Computed values

## Mn2CoAl [No. 216]
r2SCAN meta-GGA results
unscreened plasma frequency: 1.07 eV
RMS Fermi velocity: 1.52 ×10⁵ m/s
product of electrical resistivity ρ and carrier mean free path λ: 68.8 ×10⁻¹⁶ Ω m²
transport spin polarization P_t: 72 %

## NiGaGe [No. 216]
r2SCAN meta-GGA results
unscreened plasma frequency: 7.46 eV
RMS Fermi velocity: 9.78 ×10⁵ m/s
product of electrical resistivity ρ and carrier mean free path λ: 8.98 ×10⁻¹⁶ Ω m²